Calculated properties

amorphous InGaZnO4, Ga atom (bonded to 4 O; 3.35 Å from the defect) at an O vacancy holding one H (charge -1; as H on metal; the missing O was bonded to 1 Ga and 3 Zn; nearest metals Zn at 1.8 Å, Zn at 1.9 Å, Zn at 2.0 Å, Ga at 3.0 Å and In at 3.3 Å) / HSE06 on r2SCAN geometries (remark: such values missed their lab check; a learned potential made the glass; it may ionize in a larger cell; metals trap two of the electrons, and in HSE06 such forms are almost never as stable as charge +1) / nuclear quadrupole coupling constant C_Q of ⁷¹Ga: -10.0 MHz
amorphous SiO2 with 4.1 Si-CH3 per nm², C atom (in a molecule with no bond to the surface; bonded to 2 H and 2 C) of intact adsorbed (3-aminopropyl)triethoxysilane, coverage 0.69 per nm² / HSE06 ΔSCF on r2SCAN+rVV10 geometries (remark: its lab check passed, but had no case like this; one small patch, and a learned potential made the glass) / C 1s core-level binding energy (CLBE, from the surface's pre-adsorption vacuum level, aligned to one measured peak): 289.26 eV